Computed values

gas-phase reaction ZnH(NEt2) → Zn + HNEt2; ωB97M-V//PBE0-D3(BJ) (remark: not checked against measurements; spin-contaminated); HTS − H_reactants at 298 K, single step: 265.6 kJ/mol; one-step free-energy barrier, ΔG‡, at T = 298 K and p = 1 bar: 264 kJ/mol; one-step free-energy barrier, ΔG‡, at T = 500 K and p = 1 bar: 264 kJ/mol; one-step free-energy barrier, ΔG‡, at T = 700 K and p = 1 bar: 263 kJ/mol
surface step SiBr(ads) → Br(ads) + Si(ads) on NbSi₂(101̄2) with Si termination; RPBE//rev-vdW-DF2 (remark: no saddle, as the path falls straight to the products); barrier along the proposed path, relative to the adsorbed reactant: 0.74 eV
CCHCHCHCCHCH₂CO* + O* -> CCHCHCHCCCH₂CO* + OH* on Rh (211); rev-vdW-DF2; carbon-hydrogen distance in the activated complex (bond being broken): 1.37 angstrom; dTS(H-O), forming bond: 1.24 angstrom; ν_imag of the transition state (magnitude, slab frozen): 1422 1/cm; Q_ads^TS (Bader, net): -1.31 e; ZPVE correction to the forward barrier height: -0.15 eV
one N atom replacing one O atom in amorphous In-Ga oxide (In:Ga atomic ratio 1:2), first shell of the O site before the defect is introduced: Ga at 1.82 Å, In at 2.10 and 2.21 Å; HSE06 (remark: a learned potential made the glass; not checked against measurements, and a related check on crystals missed; one site in one model); ΔE_rxn of O vacancy filling (½N₂ reference, charge 0 → -1, EF = EC, negative when favored): 0.28 eV; ΔE_rxn of O vacancy filling (½N₂ reference, charge +2 → -1, EF = EC, negative when favored): -0.36 eV